Crystal	Space group	Functional	Result
Mg-In-Ga compound Mg2In3Ga2	P-1	r2SCAN meta-GGA	C44 21.2 GPa; C55 25.2 GPa; C66 20.3 GPa; C14 0.5 GPa; C15 -3.1 GPa; C16 5.7 GPa
Sr4Pt3Ge (strontium platinum germanide)	Pmm2	r2SCAN meta-GGA	C44 22.6 GPa; C55 25.5 GPa; C66 19.9 GPa
AgZnIn2	Amm2	r2SCAN meta-GGA	C11 81.8 GPa; C12 45.3 GPa; C13 52.7 GPa; C22 59.6 GPa; C23 52.8 GPa; C33 114 GPa
Y-Sc compound YSc7	Immm	r2SCAN meta-GGA	C11 102 GPa; C12 28.9 GPa; C13 20.2 GPa; C22 97.0 GPa; C23 33.3 GPa; C33 105 GPa
Ir-Pt-Cu compound IrPt2Cu	Cmmm	r2SCAN meta-GGA	C11 443 GPa; C12 220 GPa; C13 144 GPa; C22 389 GPa; C23 202 GPa; C33 501 GPa
4H-stannic sulfide	-	r2SCAN+rVV10	C11 135 GPa; C12 35.8 GPa; C13 11.0 GPa; C33 28.4 GPa; C44 9.6 GPa
B5 Ba1 F3 O7	Cmc2_1	r2SCAN meta-GGA	C11 183 GPa; C12 3.8 GPa; C13 14.1 GPa; C22 59.6 GPa; C23 4.2 GPa; C33 47.7 GPa
Zr2CuC (zirconium copper carbide)	Cmcm	r2SCAN meta-GGA	C44 40.3 GPa; C55 87.3 GPa; C66 3.4 GPa
AgBi6S9 (silver bismuth sulfide)	C2/m	r2SCAN+rVV10	C44 10.7 GPa; C55 23.2 GPa; C66 22.8 GPa; C15 -3.6 GPa; C25 -2.5 GPa; C35 -10.5 GPa
Sc-Fe-Sn compound Sc8FeSn2	Immm	r2SCAN meta-GGA	C44 31.6 GPa; C55 50.4 GPa; C66 33.5 GPa
Ge2 La6 Sb3 Te1	C2/m	r2SCAN+rVV10	C44 55.8 GPa; C55 23.8 GPa; C66 19.3 GPa; C15 16.2 GPa; C25 -9.9 GPa; C35 -7.3 GPa
Cs2 In2 O16 Te6	P-1	r2SCAN meta-GGA	C11 88.7 GPa; C12 20.8 GPa; C13 27.3 GPa; C22 34.8 GPa; C23 22.7 GPa; C33 74.4 GPa